| compound | system | functional | remark | activation barrier (from the adsorbed state) [eV] | transition-state energy (relative to the separated reactants) [eV] | reverse barrier (from the adsorbed products) [eV] |
|---|---|---|---|---|---|---|
| amorphous SiO2 with 4.1 OH per nm² | etch step (*O)SiF3 + HCl(g) → *OH + SiClF3(g) (HCl breaking the last Si-O back bond; once the site has reacted with 2 HF), at a site where one Si atom starts bonded to F at 1.57, F at 1.57, F at 1.57, O at 1.59 Å, 1.45 nm² cell | ωB97M-V//r2SCAN+rVV10 | r2SCAN+rVV10 missed its lab check on barriers; one patch of a glass that a learned potential made; one site of one small amorphous model; the surface is metastable, as it has a lower form | 1.48 | 0.99 | 0.67 |